First-principles data

Formula, System, Functional, Remark, Result
exit-channel complex of the gas-phase Al(CH3)2Cl + Si2Cl6 → Al(SiCl3)(CH3)2 + SiCl4 silylation, S = 0, PW6B95-D3(BJ)//ωB97X-D3(BJ), not checked against measurements, enthalpy at 298 K with respect to the infinitely separated reactants 31.1 kJ mol⁻¹
zircon-type hafnium silicate, "Ti–Al defect pair (TiHf–AlSi), charge +1, spin 1, about C1 symmetry, nucleus: Ti with 8 O at 1.94 to 2.35 Å, part of the defect, 4.49 Å from the atom with the most spin", DFT-HSE06, "not checked against measurements; the sign means little, as η is near 1", CQ(⁴⁷Ti) -37.3 MHz; asymmetry parameter η 0.95
tetragonal rutile tin dioxide, "Sb–Al defect pair (SbSn–AlSn), charge +1, spin 1/2, about C1 symmetry, nucleus: Sb with 6 O at 1.99 to 2.02 Å, part of the defect, 4.14 Å from the atom with the most spin", PBEsol on HSE06 geometries, the isotropic part lacks core polarization; in a test radical the isotropic part was over 25% off the all-electron value, A_iso(¹²¹Sb) -11.7 MHz; axial hyperfine parameter b of ¹²¹Sb (A∥ = A_iso + 2b) 0.22 MHz
Mo_Si near the interface of monolayer MoS2 capped with amorphous SiO2, "d = 6.9 Å from interface 2 into a-SiO2, local coordination 4 × O", HSE06+D3(BJ), one site in one model; shallow levels aren't counted, lowest-energy charge state when the Fermi level lies at the monolayer MoS2 valence-band edge 1 e; energetically most favourable defect charge with the Fermi level at the CB edge of a single MoS2 layer 0.00 e
aluminum arsenide, "Al-site Ta (TaAl), charge-neutral, N↑ − N↓ = 2", PBEsol (partly with r2SCAN force constants) + T-matrix, not checked against measurements; leaves out scattering by the defect's spin or reorientation, "minimum resonant phonon-scattering frequency, sharp or broad, from the phase shifts δ(ω) 1.7 THz"
the reaction CHCCHCC* → CCCHCC* + H* on Al/Co-terminated CoAl(110) precovered with 4.4 O per nm², 0.91 nm² cell, r2SCAN+rVV10//rev-vdW-DF2, the same calculation in rev-vdW-DF2 missed its lab check on clean surfaces' barriers; the energy of spin polarization is rev-vdW-DF2's; the layer rearranges into a lower form than its reference; counts from the reactant's rearranged layer; the slab's lower magnetic state isn't used, barrier height from the adsorbed reactant to the transition state 0.62 eV
Si-Cl cleavage reaction between the OH⁻ anion and halogen-etched silicon in aqueous media (cluster model: Si(SiH3)3-Cl), "reactants plus 3 explicit H2O, etchant conc. 1 M, direct non-adduct route", PBE0-D3(BJ)/SMD//B3LYP-D4, this method missed its lab check; the change with temperature is unreliable, per-bond log10 TST rate (rate in s⁻¹) for 1 M etchant at T = 80 °C 5.6
the gas-phase ligand exchange WH(O)F3 + SiH4 → WH2(O)F2 + SiH3F, -, ωB97X-D3(BJ), -, R_W–F (reacting bond in reactant 1) 1.85 Å; Mayer bond order of the reacting W-F bond in the first reactant 1.03; q_Hirshfeld(W) in the first reactant 0.90 e; R_Si–H (reacting bond in reactant 2) 1.48 Å; Mayer bond order in reactant 2 of the Si–H bond involved in the reaction 0.96; Si Hirshfeld charge (reactant 2) 0.29 e